First-principles data

r2SCAN+DMFT at 600 K with a fixed double counting, paramagnetic, with an assumed rate for phonons predicts that monoclinic NiVO₂ [#11] (double counting: fixed, bands: r2scan, kelvin: 600) has a DMFT-calculated dc resistivity in the PM phase at 600 K of 267 uOhm cm.

r2SCAN+DMFT at 600 K with a fixed double counting, paramagnetic, with an assumed rate for phonons predicts that tetragonal Rh₂VO₆ [#136] (double counting: fixed, bands: r2scan, kelvin: 600) (remark: with mostly assumed scattering) has a DMFT-calculated dc resistivity in the PM phase at 600 K of 322 uOhm cm and a S(600 K) from paramagnetic DMFT of 25 uV/K.

r2SCAN+DMFT at 600 K with a fixed double counting, paramagnetic, with an assumed rate for phonons gives trigonal Fe₃CoSi₄ [#143] (double counting: fixed, bands: r2scan, kelvin: 600) a DMFT-calculated dc resistivity in the PM phase at 600 K of 445 uOhm cm.

r2SCAN+DMFT at 600 K, paramagnetic, with an assumed rate for phonons gives rutile vanadium(IV) oxide (double counting: following, bands: r2scan, kelvin: 600) a DMFT-calculated dc resistivity in the PM phase at 600 K of 116 uOhm cm.

r2SCAN+DMFT at 600 K with U = 6.9 eV and a fixed double counting, paramagnetic, with an assumed rate for phonons gives cubic Co₃Pt [#221] (u: 6.9, double counting: fixed, bands: r2scan, kelvin: 600) a DMFT-calculated dc resistivity in the PM phase at 600 K of 25 uOhm cm.

r2SCAN+DMFT at 600 K with J = 1.2 eV and a fixed double counting, paramagnetic, with an assumed rate for phonons gives cubic CoPt₃ [#221] (j: 1.2, double counting: fixed, bands: r2scan, kelvin: 600) (remark: with mostly assumed scattering) a DMFT-calculated dc resistivity in the PM phase at 600 K of 32 uOhm cm and a S(600 K) from paramagnetic DMFT of 4 uV/K.

r2SCAN+DMFT at 600 K with a fixed double counting, paramagnetic, with an assumed rate for phonons predicts that rhombohedral CaLa₃Rh₄O₁₄ [#166] (double counting: fixed, bands: r2scan, kelvin: 600) has a DMFT-calculated dc resistivity in the PM phase at 600 K of 347 uOhm cm and a S(600 K) from paramagnetic DMFT of 50 uV/K.

r2SCAN+DMFT at 600 K with J = 1.2 eV and a fixed double counting, paramagnetic, with an assumed rate for phonons gives cubic Co₂TaSn [#225] (j: 1.2, double counting: fixed, bands: r2scan, kelvin: 600) a DMFT-calculated dc resistivity in the PM phase at 600 K of 132 uOhm cm.